DFT results

## 4H-SiC, Fe interstitial (Feᵢ), 4H polytype, charge 0, spin 1, about C3v symmetry, nucleus: Fe with 4 C at 1.83 to 2.05 Å and 6 Si at 2.21 to 2.33 Å, part of the defect and with the most spin
DD-PBE0 on HSE06 geometries results
remark: transition-metal guests' couplings missed their lab check; the orbital term is left out, and may be large
⁵⁷Fe Fermi contact coupling: -12.1 MHz
⁵⁷Fe dipolar hyperfine parameter A_dip (A∥ = A_iso + 2A_dip): 3.72 MHz

## hydroxylated (101) surface of α-cristobalite SiO₂, 4.9 OH nm⁻², all single silanols, reaction O-Zr(C5H5)(NMe2)2* → O-Zr(C5H5)(NMeCH2)* + HNMe2 (hydrogen transfer between ligands; following O-H* + ZrCp(NMe2)3 → O-Zr(C5H5)(NMe2)2* + HNMe2; the grafted Zr is bonded to one O of the surface), 1.63 nm² surface cell
transition-state theory on RPBE//r2SCAN+rVV10 results
remark: not checked against measurements
log10 of the rate constant in s⁻¹ at 100 °C: -4.8
log10 of the rate constant in s⁻¹ at 200 °C: -1.0
log10 of the rate constant in s⁻¹ at 300 °C: 1.4
log10 of the rate constant in s⁻¹ at 400 °C: 3.2